We ran DFT-PBE on KScBr<sub>4</sub> (No. 65) and found that its lattice parameter along the a axis is 10.12 Å, its unit-cell parameter b is 10.59 Å, its unit-cell edge length c is 4.129 Å, its density is 3.030 g cm⁻³, its mean distance to the closest neighbouring atom is 2.748 Å and its smallest first-neighbour distance of bromine is 2.594 Å.
When Co<sub>2</sub>PtPd (No. 65) (uniaxial strain ε = -2% along [001]) is calculated with DFT-PBE, the longest Pt bond length in the first coordination shell is 2.683 Å and the average strain perpendicular to the loading direction is 0.542 %.